Formula; Case; Functional; Remark; Change in work function after coating (Δφ) [eV]
bare Ir(111); ordered monolayer of the carboxylic acid C7H6O2 (R-COOH → RCOO* + ½ H2, R = phenyl), 3.93 molecules per nm², 2 per cell; optB88-vdW on rev-vdW-DF2 geometries; "this kind of calculation missed its lab check; such changes were mostly too negative; noisy by about 0.05 eV"; -2.09
clean silver (111) surface; ordered monolayer of the carboxylic acid C11H5F17O2 (R-COOH → RCOO* + ½ H2, R = 1H,1H,2H,2H-perfluorodecyl), 2.32 molecules per nm², 1 per cell; BEEF-vdW on rev-vdW-DF2 geometries; "this kind of calculation missed its lab check; such changes were mostly too negative"; 0.74